Calculated properties

crystal & space group & theory & remark & magnetic moment [μB per atom] \\
\hline
RuCa3O6 & P2_1/c, No. 14 & DFT-r2SCAN & the magnetic order is undecided & 0.20 \\
Hg2Cd2TeS3 & C2 & r2SCAN+rVV10 & - & 0.00 \\
Sc3TaH8 & I4/mmm & DFT-r2SCAN & - & 0.00 \\
Pb3SrS4 & R-3m, No. 166 & r2SCAN+rVV10 & - & 0.00 \\
HgCs2Te & Fm-3m, No. 225 & r2SCAN+rVV10 & - & 0.00 \\
Mn2Mo3TiB4 & Amm2, No. 38 & DFT-r2SCAN & - & 0.00 \\
ScSbTe3 & Pnma, No. 62 & r2SCAN+rVV10 & - & 0.00 \\
alpha-SnS & Pnma, No. 62 & r2SCAN+rVV10 & - & 0.00 \\
L12 Co3Ti & - & DFT-r2SCAN & - & 0.71 \\
MnHf2B2 & P4/mbm, No. 127 & DFT-r2SCAN & - & 0.00 \\
scheelite YLiF4 & - & DFT-r2SCAN & - & 0.00 \\
AlBaNaH6 & F-43m, No. 216 & DFT-r2SCAN & - & 0.00 \\
ScBa3B9O18 & P6_3/m, No. 176 & DFT-r2SCAN & - & 0.00 \\
Tc2NbTa & Fm-3m, No. 225 & DFT-r2SCAN & - & 0.00 \\
palmierite-type K2SrS2O8 & - & DFT-r2SCAN & - & 0.00 \\
wurtzite MgSe & P6_3mc, No. 186 & DFT-r2SCAN & - & 0.00 \\